| formula | theory | theoretical band gap [eV] |
|---|---|---|
| MgAgAs-type SnAuSc | OFR2 | 0.2 |